Calculated properties

rev-vdW-DF2 gives the elementary step CH3C(O)CHCHCHCH* + * → CH2C(O)CHCHCHCH* + H* on Ir(211) a r(C···H) of the scissile bond in the transition structure of 1.50 Å, a modulus of the imaginary harmonic frequency of the transition structure on a rigid slab of 692 1/cm, a net Bader charge of the adsorbate at the transition state of -0.65 e and a ZPE correction to Ea,fwd of -0.13 eV. rev-vdW-DF2 predicts that the elementary step CH3C(CH)(CH3)NH2* + * → CH3C(C)(CH3)NH2* + H* on Rh(111) has a r(C···H) of the scissile bond in the transition structure of 1.53 Å, a modulus of the imaginary harmonic frequency of the transition structure on a rigid slab of 709 1/cm, a net Bader charge of the adsorbate at the transition state of -0.11 e and a ZPE correction to Ea,fwd of -0.14 eV. rev-vdW-DF2 predicts that CH3C* ⟶ CH2C* + H* at the Si-terminated (011) facet of PtSi (lattice constants b < a < c) has a r(C···H) of the scissile bond in the transition structure of 1.39 Å, a modulus of the imaginary harmonic frequency of the transition structure on a rigid slab of 934 1/cm, a net Bader charge of the adsorbate at the transition state of -0.94 e and a ZPE correction to Ea,fwd of -0.15 eV. rev-vdW-DF2 gives H atom transfer from adsorbed CH3CH2C to the Si-terminated TaSi2(10-12) surface, leaving CH3CHC* a r(C···H) of the scissile bond in the transition structure of 1.70 Å, a modulus of the imaginary harmonic frequency of the transition structure on a rigid slab of 786 1/cm, a net Bader charge of the adsorbate at the transition state of -1.54 e and a ZPE correction to Ea,fwd of -0.17 eV. rev-vdW-DF2 predicts that the reaction Ti(CH3)2Cp2* → Ti(CH2)(CH3)Cp2* + H* on Si-terminated C49-TiSi2(021) (axes a < c < b) has a r(C···H) of the scissile bond in the transition structure of 1.62 Å, a modulus of the imaginary harmonic frequency of the transition structure on a rigid slab of 1293 1/cm, a net Bader charge of the adsorbate at the transition state of -0.55 e and a ZPE correction to Ea,fwd of -0.20 eV. rev-vdW-DF2 predicts that the reaction CH3CH2CH2CH2* → CH3CH2CH2CH* + H* on Mo(110) has a r(C···H) of the scissile bond in the transition structure of 1.63 Å, a modulus of the imaginary harmonic frequency of the transition structure on a rigid slab of 1059 1/cm, a net Bader charge of the adsorbate at the transition state of -0.77 e and a ZPE correction to Ea,fwd of -0.17 eV. rev-vdW-DF2 predicts that the reaction Ru(C2H5)Cp(CO)2* → Ru(cyclo[CCHCHCHCH])(C2H5)(CO)2* + H* on Ru(0001) precovered with 3.1 C2H5 per nm² (1.59 nm² cell) has a r(C···H) of the scissile bond in the transition structure of 1.46 Å, a modulus of the imaginary harmonic frequency of the transition structure on a rigid slab of 705 1/cm, a net Bader charge of the adsorbate at the transition state of -1.29 e and a ZPE correction to Ea,fwd of -0.18 eV. rev-vdW-DF2 predicts that the MoSi2(10-11) surface reaction CH3CH2CH2* → CH3CHCH2* + H* (hexagonal crystal structure, Si-terminated slab) (remark: the surface itself rearranges; the barrier may be too low, as DFT didn't follow the whole path) has a r(C···H) of the scissile bond in the transition structure of 1.77 Å, a modulus of the imaginary harmonic frequency of the transition structure on a rigid slab of 688 1/cm, a net Bader charge of the adsorbate at the transition state of -1.05 e and a ZPE correction to Ea,fwd of -0.18 eV. rev-vdW-DF2 predicts that the surface reaction CH3NH2(ads) → CH2NH2(ads) + H(ads) on ScSi(010) with mixed Sc/Si termination (c < a < b) has a r(C···H) of the scissile bond in the transition structure of 1.69 Å, a modulus of the imaginary harmonic frequency of the transition structure on a rigid slab of 985 1/cm, a net Bader charge of the adsorbate at the transition state of -0.71 e and a ZPE correction to Ea,fwd of -0.21 eV. rev-vdW-DF2 predicts that the reaction cyclo[CCHCHCHCH]* → cyclo[CCHCCHCH]* + H* on N-terminated ε-TaN(10-11) has a r(C···H) of the scissile bond in the transition structure of 1.76 Å, a modulus of the imaginary harmonic frequency of the transition structure on a rigid slab of 728 1/cm, a net Bader charge of the adsorbate at the transition state of -1.16 e and a ZPE correction to Ea,fwd of -0.22 eV. rev-vdW-DF2 gives the dissociation of adsorbed CH2NCH2 into adsorbed CH2NCH and H on the Al/Co-terminated CoAl(110) surface a r(C···H) of the scissile bond in the transition structure of 1.61 Å, a modulus of the imaginary harmonic frequency of the transition structure on a rigid slab of 730 1/cm, a net Bader charge of the adsorbate at the transition state of -1.15 e and a ZPE correction to Ea,fwd of -0.15 eV. rev-vdW-DF2 gives the elementary step CHCHCHCHC* + * → CHCCHCHC* + H* on θ-CuAl2(001) with Al termination a r(C···H) of the scissile bond in the transition structure of 1.57 Å, a modulus of the imaginary harmonic frequency of the transition structure on a rigid slab of 744 1/cm, a net Bader charge of the adsorbate at the transition state of -3.85 e and a ZPE correction to Ea,fwd of -0.15 eV. rev-vdW-DF2 gives H atom transfer from adsorbed CCHC to the Al-terminated Al3Ti(110) surface, leaving CCC* a r(C···H) of the scissile bond in the transition structure of 1.32 Å, a modulus of the imaginary harmonic frequency of the transition structure on a rigid slab of 1172 1/cm, a net Bader charge of the adsorbate at the transition state of -3.52 e and a ZPE correction to Ea,fwd of -0.16 eV. rev-vdW-DF2 gives the reaction Ni(EtCp)2* → Ni(cyclo[C(CHCH3)CHCHCHCH])(EtCp)* + H* on Al/Ni-terminated NiAl(110) a r(C···H) of the scissile bond in the transition structure of 1.79 Å, a modulus of the imaginary harmonic frequency of the transition structure on a rigid slab of 169 1/cm, a net Bader charge of the adsorbate at the transition state of -0.26 e and a ZPE correction to Ea,fwd of -0.18 eV. rev-vdW-DF2 gives the reaction CH3N(C)CH2CNCH3* + O* → CH3N(C)CH2CNCH2* + OH* on Ni(111) a r(C···H) of the scissile bond in the transition structure of 1.60 Å, a H–O distance in the transition state, forming bond of 1.11 Å, a modulus of the imaginary harmonic frequency of the transition structure on a rigid slab of 797 1/cm, a net Bader charge of the adsorbate at the transition state of -1.36 e and a ZPE correction to Ea,fwd of -0.16 eV. rev-vdW-DF2 predicts that the dissociation of adsorbed CH3CCH3 into adsorbed CH3CCH2 and H on the N/Ti-terminated TiN(100) surface has a r(C···H) of the scissile bond in the transition structure of 1.72 Å, a modulus of the imaginary harmonic frequency of the transition structure on a rigid slab of 820 1/cm, a net Bader charge of the adsorbate at the transition state of -0.82 e and a ZPE correction to Ea,fwd of -0.22 eV.